When In on Ga's site next to Mg on Ga's site in wurtzite GaN in P63mc (charge -1, Cs symmetry, local vibrational mode: the 3rd highest of 3, in a phonon gap) is calculated with r²SCAN (remark: its lab check passed, but had no case like this), the harmonic vibrational frequency is 365 cm^-1 and the harmonic frequency with ²⁶Mg replacing ²⁴Mg at the defect's Mg site is 360 cm^-1.
We ran r²SCAN on nickel interstitial in amorphous Nb2O5 (charge +2, Fermi level at mid-gap, mean over cells' lowest sites) (remark: not checked against measurements; a learned potential made the glass) and found that its E_sol (ref. bulk Ni) is -1.51 eV and its E_sol vs. isolated Ni atom is -6.10 eV.
When transition state 1 in the aqueous-phase Ti–O scission of the TiO2 model cluster TiF3-OTi(OH)3 by H3PO4 (3 further explicit waters, etchant at 1 mol/L, a path on which the metal first binds the new group; at this point: Ti-O forms) is calculated with B3LYP-D4/C-PCM, the Ti-O bond distance (bond to the leaving group) is 1.802 angstrom, the absolute value of the imaginary frequency is 79 cm^-1, the length of the forming Ti–O bond is 3.011 angstrom and the angle of the bond being formed to the leaving-group bond is 71 deg.
When H_i-Ga_Si in alpha-quartz SiO2 (in its lowest form at each charge) is calculated with HSEsol (remark: not checked against measurements), the relaxation volume at charge +1, Fermi level at the top of the valence band is 7.2 Å³ and the charge-state +1 relaxation volume, Fermi level pinned to the conduction band edge is 23.9 Å³.
We ran r2SCAN+rVV10 on one He atom in amorphous Ta3N5 (remark: not checked against measurements; a learned potential made the glass; in some cells counted from a lower form of the glass) and found that its migration barrier from the lowest-energy site to the highest saddle point on the most favorable path through the glass, median across 5 simulation cells is 1.64 eV and its median ZPE-corrected diffusion barrier over 5 cells, from the most stable site to the highest point of the easiest path through the amorphous network is 1.68 eV.
We ran r2SCAN on r2SCAN+rVV10 geometries on a C atom (bonded to 3 H and C) of intact adsorbed acetic acid on hydroxylated hexagonal La2O3(0001), with 10.0 OH per nm² (coverage 0.83 per nm²) (remark: one of several forms of this termination; the surface is metastable, as it has a lower form; at best metastable, as a reacted form is lower; a bond of the surface opens; a little less sure, as it converged slowly) and found that its Bader charge of C with the core hole (hole charge included) is -1.08 e and its adsorbate's uptake of Bader electrons in response to core ionisation (overstates the charge transfer) is 0.18.
We ran HSE on the point defect Se_N in aluminum nitride AlN (charge 0, spin 1/2, about Cs symmetry, nucleus: Al with 4 N at 1.88 to 1.92 Å, 3.27 Å from the atom with the most spin) (remark: the isotropic part lacks core polarization) and found that its a_iso(²⁷Al) is 45.4 MHz and its axial part b of the aluminum-27 hyperfine interaction (A∥ = A_iso + 2b) is 1.39 MHz.
We ran B3LYP-D4/C-PCM on the first intermediate in the cleavage of the In–O bond of the In2O3 cluster model In(OH)F(H2O)-OIn(OH)2(H2O) by HF2⁻ in water (3 further explicit waters, etchant at 1 mol/L, a path on which the metal first binds the new group; at this point: with the bond whole and a new group other than water on the metal) and found that its In-O bond distance (bond to the leaving group) is 2.195 angstrom.